Simulation summary

compound & space group & case & method & remark & result \\
\hline
Fe$_{2}$PdAl$_{2}$B$_{2}$ & Cmmm & biaxially strained by -1.6% in the (001) plane & HISS & - & calculated band gap E$_{g}$ 0.00 eV \\
Cu$_{6}$In$_{2}$BiSb & P$\bar{6}$m2 & - & rSCAN & doubtful: the k-mesh, or the interpolation on it, may be too coarse & density of electronic states g(E) within roughly 0.2 eV on either side of the Fermi level 0.399 states/eV per atom \\